Simulation summary

formula & space group & case & theory & remark & result & experiment \\
\hline
SiGeO$_4$(010) surface & Cmmm & 15.5 Å slab & PBE & - & electron affinity 5.64 eV & - \\
wurtzite ZnSe(10-10) surface & - & 14.0 Å slab & PBEsol & - & computed band gap 1.50 eV & bulk ZnSe (wurtzite, P63mc): band gap = 2.8 eV \\
W$_2$B & I4/mcm & neutral hydrogen interstitial (H$_{i}$), (001) biaxial strain ε = -2%, 24-atom cell, B-rich limit & WC & doubtful: it includes the strain energy of another functional's geometry & formation energy 0.53 eV & - \\
CsRb$_4$Ca$_2$As$_3$ & I4/mmm & - & PET-MAD-S 1.6+D3(BJ) (machine-learned potential) & - & elastic constant C44 11.80 GPa; highest zone-centre vibration of the computed cell 194.7 cm⁻¹; energy of mixing from Rb5Ca2As3 and Cs5Ca2As3 in the I4/mmm structure 3.161 meV/atom; Poisson's ratio (Hill average) 0.237; longitudinal speed of sound in a polycrystal 3.400 km/s; transverse speed of sound in a polycrystal 1.996 km/s & - \\
MgZn$_5$O$_6$ & P-3m1 & - & optB88-vdW & - & formation energy -1.80 eV/atom & - \\
ZnCd$_3$O$_4$ & P-43m & - & PBE & - & density 6.162 g/cm³; mean distance to the nearest neighbour 2.093 Å; lattice constant a 5.010 Å; mean distance from Cd to its 4 nearest neighbours 2.226 Å; mean distance from Zn to its 4 nearest neighbours 2.013 Å & - \\
BN & - & carbon-for-nitrogen substitution (CN) in a sheet, sublattice concentration 1/16 & PBE & - & net spin moment of the cell 1 μB; largest spin moment on one atom 0.284 μB & - \\
Zn$_5$S$_3$Se$_2$(100) surface & C2 & 17.3 Å slab & PET-OMat-S (machine-learned potential) & - & surface energy 0.72 J/m2 & - \\